Simulation summary

[r²SCAN] YNi2Cu4(101) (I4/mmm), 3.8 Å slab: mean nearest-neighbour (NN) spacing = 2.414 Å, vertical distance between the film's topmost and bottommost nuclei = 2.342 Å, shortest nearest-neighbor distance = 2.293 Å
[r²SCAN] Hf8Sn(101) (I4/mmm), 7.8 Å slab: mean nearest-neighbour (NN) spacing = 2.968 Å, vertical distance between the film's topmost and bottommost nuclei = 6.184 Å, shortest nearest-neighbor distance = 2.939 Å
[r²SCAN] SrZn2Al5 (Immm), (010) surface, 7.3 Å film: mean nearest-neighbour (NN) spacing = 2.640 Å, vertical distance between the film's topmost and bottommost nuclei = 6.042 Å, shortest nearest-neighbor distance = 2.530 Å
[r²SCAN] CaYCu2Ga4(110) (Amm2), 3.6 Å slab: mean nearest-neighbour (NN) spacing = 2.520 Å, vertical distance between the film's topmost and bottommost nuclei = 3.276 Å, shortest nearest-neighbor distance = 2.377 Å
[PBEsol] RuCoAl(001) (Cmcm), 8.5 Å slab: mean nearest-neighbour (NN) spacing = 2.418 Å, vertical distance between the film's topmost and bottommost nuclei = 6.833 Å, shortest nearest-neighbor distance = 2.319 Å
[r²SCAN] LaRhNiGa2(100) (P4/nmm), 4.3 Å slab: mean nearest-neighbour (NN) spacing = 2.443 Å, vertical distance between the film's topmost and bottommost nuclei = 3.271 Å, shortest nearest-neighbor distance = 2.365 Å
[r²SCAN] VNi2Ga (P4/mmm), (110) surface, 5.6 Å film: mean nearest-neighbour (NN) spacing = 2.421 Å, vertical distance between the film's topmost and bottommost nuclei = 4.337 Å, shortest nearest-neighbor distance = 2.368 Å
[r²SCAN] marcasite-type osmium ditelluride(010), 16.0 Å slab: mean nearest-neighbour (NN) spacing = 2.608 Å, vertical distance between the film's topmost and bottommost nuclei = 14.70 Å, shortest nearest-neighbor distance = 2.508 Å